Computed values

## orthorhombic perovskite LaGaO3
GGA-PBEsol results
unit-cell edge length a: 5.497 Å
cell length b: 7.767 Å
cell length c: 5.500 Å
ρ_calc: 7.259 g/cm3
average nearest-neighbour interatomic distance: 2.063 Å
average bond length from Ga to its 6 closest atoms: 1.982 Å
experimental value: a = 3.89 Å (perovskite, on the paper's own axes), density 7.208 g/cm³ (perovskite, from unit-cell volume)

## tetragonal Ca2Ir3ZnGa4 [P-4m2], neutral antisite Ga on the Ir sublattice (GaIr) (4-fold site), 30-atom simulation cell, with respect to the elemental phases
PET-OMat-S (machine-learned potential) results
formation energy E_f: 0.33 eV

## Pt2ZnGe2, (11-20) film, about 9 Å thick (on the ordered crystal's own axes), with Ag for the outermost Pt
HSE results
calculated VBM–CBM gap: 0.00 eV

## TiPtSi [P63mc], neutral Si vacancy, 36-atom cell
r2SCAN+SOC results
D(E) averaged from about 0.4 eV below to about 0.4 eV above EF: 0.431 states/eV per atom

## tetragonal TaNb2Ge2 [P4/mbm], Ge-site Al (AlGe), sublattice concentration 1/12
r2SCAN+SOC results
remark: doubtful: it includes the strain energy of another functional's geometry
substitution energy E_sub: -0.08 eV

## Hf2TiCrC4 [C2/m], (010) surface, 6.3 Å film
HSE12s results
D(E) averaged from about 0.2 eV below to about 0.2 eV above EF: 0.188 states/eV per atom
spin polarization around the Fermi energy: 13.30 %
maximum atom-resolved spin moment: 1.810 Bohr magnetons

## tetragonal Ta2MnFe [P4/mmm], (110) face, film thickness 8.6 Å
rVV10 results
remark: doubtful
workfunction: 4.97 eV

## cubic PdBiSe [P2_13]
r²SCAN results
E_form: -0.41 eV per atom

## monoclinic NbW4Mo [C2/m], (100) face, film thickness 3.9 Å
HSE results
D(E) averaged from about 0.2 eV below to about 0.2 eV above EF: 0.677 states/eV per atom

## orthorhombic RuB [Immm], (100) face, film thickness 4.3 Å
r²SCAN results
calculated VBM–CBM gap: 0.00 eV

## BaAgZn2 [R-3m], (11-20) surface, 6.7 Å film
MS-PBEl results
remark: doubtful: it includes the strain energy of another functional's geometry
γ_surf: 0.64 J m-2

## trigonal RbLiRuF6 [P312], (11-20) face, film thickness 5.3 Å
r2SCAN+rVV10 results
remark: doubtful: the run may have ended in a false, metastable or unconverged electronic or spin state
maximum atom-resolved spin moment: 1.244 Bohr magnetons